Calculated properties

crystal & space group & functional & result \\
\hline
Hf3 Ti1 & Pmm2 & r2SCAN meta-GGA & field gradient Vzz (Ti) 1.42 ×10²¹ V/m²; field gradient's asymmetry (Ti) 0.27; quadrupole coupling size (Ti) 8.47 MHz; highest NQR line (Ti) 1.80 MHz \\
La2 Mn4 O11 Sr2 & I4/mmm & r2SCAN+U & field gradient Vzz (Sr) 6.31 ×10²¹ V/m²; field gradient's asymmetry (Sr) 0.13; quadrupole coupling size (Sr) 46.5 MHz; highest NQR line (Sr) 7.75 MHz; field gradient Vzz (La) -1.82 ×10²¹ V/m²; field gradient's asymmetry (La) 0.00 \\
Li2YbGeO2S2 & C2 & r2SCAN meta-GGA & field gradient Vzz (Li) -0.21 ×10²¹ V/m²; field gradient's asymmetry (Li) 0.85; quadrupole coupling size (Li) 0.207 MHz; highest NQR line (Li) 0.115 MHz; field gradient Vzz (Ge) 3.68 ×10²¹ V/m²; field gradient's asymmetry (Ge) 0.55 \\
Ge1 In7 O8 Pt1 & F$\bar{4}$3m & r2SCAN meta-GGA & field gradient Vzz (Pt) 0.00 ×10²¹ V/m²; field gradient Vzz (Ge) 0.00 ×10²¹ V/m² \\
As4 La2 Ni3 Pt1 & P$\bar{4}$m2 & r2SCAN meta-GGA & field gradient Vzz (La) -2.33 ×10²¹ V/m²; field gradient's asymmetry (La) 0.69; quadrupole coupling size (La) 11.6 MHz; highest NQR line (La) 2.36 MHz \\
Ag2 Al1 La3 & P$\bar{3}$m1 & r2SCAN meta-GGA & field gradient Vzz (Al) -0.25 ×10²¹ V/m²; field gradient's asymmetry (Al) 0.00; quadrupole coupling size (Al) 0.899 MHz; highest NQR line (Al) 0.270 MHz \\
F2 O1 Sn2 & C2/m & r2SCAN+rVV10 & field gradient Vzz (O) -7.50 ×10²¹ V/m²; field gradient's asymmetry (O) 0.14; quadrupole coupling size (O) 4.65 MHz; highest NQR line (O) 1.39 MHz \\
Nb1 Ni1 Pt1 Rh1 & I$\bar{4}$m2 & r2SCAN meta-GGA & field gradient Vzz (Nb) -4.02 ×10²¹ V/m²; field gradient's asymmetry (Nb) 0.00; quadrupole coupling size (Nb) 31.1 MHz; highest NQR line (Nb) 5.18 MHz; field gradient Vzz (Ni) -4.90 ×10²¹ V/m²; field gradient's asymmetry (Ni) 0.00 \\
Ca3 In7 Ni2 & Cmmm & r2SCAN meta-GGA & field gradient Vzz (Ni) -1.84 ×10²¹ V/m²; field gradient's asymmetry (Ni) 0.01; quadrupole coupling size (Ni) 7.20 MHz; highest NQR line (Ni) 3.60 MHz \\
Hf4CoAg & P4/mmm & r2SCAN meta-GGA & field gradient Vzz (Co) -1.52 ×10²¹ V/m²; field gradient's asymmetry (Co) 0.00; quadrupole coupling size (Co) 15.5 MHz; highest NQR line (Co) 3.32 MHz; field gradient Vzz (Ag) -5.80 ×10²¹ V/m²; field gradient's asymmetry (Ag) 0.00 \\
Cu3 La3 Si1 & C2/m & r2SCAN meta-GGA & field gradient Vzz (Si) 1.25 ×10²¹ V/m²; field gradient's asymmetry (Si) 0.02 \\
Mn6OF11 & Cm & r2SCAN+U & field gradient Vzz (O) 11.7 ×10²¹ V/m²; field gradient's asymmetry (O) 0.43; quadrupole coupling size (O) 7.27 MHz; highest NQR line (O) 2.11 MHz \\
Fr1 Gd1 Ge1 S4 & P2$_{1}$2$_{1}$2$_{1}$ & r2SCAN+rVV10 & field gradient Vzz (Fr) 16.4 ×10²¹ V/m²; field gradient's asymmetry (Fr) 0.26; field gradient Vzz (Gd) -7.66 ×10²¹ V/m²; field gradient's asymmetry (Gd) 0.62; quadrupole coupling size (Gd) 235 MHz; highest NQR line (Gd) 125 MHz \\
Cl1 F5 Ge1 O2 & C222$_{1}$ & r2SCAN+rVV10 & field gradient Vzz (Ge) -10.9 ×10²¹ V/m²; field gradient's asymmetry (Ge) 0.22; quadrupole coupling size (Ge) 51.8 MHz; highest NQR line (Ge) 8.60 MHz \\
Li5S2Cl & P21/c & r2SCAN meta-GGA & field gradient Vzz (Cl) 1.01 ×10²¹ V/m²; field gradient's asymmetry (Cl) 0.49; quadrupole coupling size (Cl) 1.99 MHz; highest NQR line (Cl) 1.04 MHz \\
Cu2 Ga1 Sc2 & Immm & r2SCAN meta-GGA & field gradient Vzz (Sc) 0.76 ×10²¹ V/m²; field gradient's asymmetry (Sc) 0.01; quadrupole coupling size (Sc) 4.02 MHz; highest NQR line (Sc) 0.862 MHz; field gradient Vzz (Cu) 4.63 ×10²¹ V/m²; field gradient's asymmetry (Cu) 0.24 \\
Ag5 Ca1 La4 & P4/mmm & r2SCAN meta-GGA & field gradient Vzz (Ca) 0.19 ×10²¹ V/m²; field gradient's asymmetry (Ca) 0.00; quadrupole coupling size (Ca) 0.191 MHz; highest NQR line (Ca) 0.041 MHz \\
Au4 Si3 Sr2 Zn1 & P$\bar{4}$m2 & r2SCAN meta-GGA & field gradient Vzz (Sr) 1.67 ×10²¹ V/m²; field gradient's asymmetry (Sr) 0.15; quadrupole coupling size (Sr) 12.3 MHz; highest NQR line (Sr) 2.05 MHz; field gradient Vzz (Zn) 1.06 ×10²¹ V/m²; field gradient's asymmetry (Zn) 0.00 \\
V2MoAu & P4/nmm & r2SCAN meta-GGA & field gradient Vzz (Mo) 3.75 ×10²¹ V/m²; field gradient's asymmetry (Mo) 0.00; quadrupole coupling size (Mo) 1.99 MHz; highest NQR line (Mo) 0.598 MHz \\
Pd2 Rh1 Te2 & Ibam & r2SCAN meta-GGA & field gradient Vzz (Te) 9.42 ×10²¹ V/m²; field gradient's asymmetry (Te) 0.50 \\
C1 Pu1 Ru3 & Pm$\bar{3}$m & r2SCAN meta-GGA & field gradient Vzz (Ru) -5.63 ×10²¹ V/m²; field gradient's asymmetry (Ru) 0.02; quadrupole coupling size (Ru) 62.6 MHz; highest NQR line (Ru) 18.8 MHz; field gradient Vzz (C) -0.02 ×10²¹ V/m² \\
O4 Sc1 Sr2 & I4/mmm & r2SCAN meta-GGA & field gradient Vzz (Sr) -6.33 ×10²¹ V/m²; field gradient's asymmetry (Sr) 0.00; quadrupole coupling size (Sr) 46.7 MHz; highest NQR line (Sr) 7.78 MHz; field gradient Vzz (Sc) 2.12 ×10²¹ V/m²; field gradient's asymmetry (Sc) 0.00 \\
La1 Ni1 Pt1 Sb2 & P4/nmm & r2SCAN meta-GGA & field gradient Vzz (La) -2.58 ×10²¹ V/m²; field gradient's asymmetry (La) 0.00; quadrupole coupling size (La) 12.9 MHz; highest NQR line (La) 2.76 MHz; field gradient Vzz (Ni) -0.20 ×10²¹ V/m²; field gradient's asymmetry (Ni) 0.00 \\
Pt2 Rh1 Zn3 & P4/mmm & r2SCAN meta-GGA & field gradient Vzz (Rh) 1.54 ×10²¹ V/m²; field gradient's asymmetry (Rh) 0.00 \\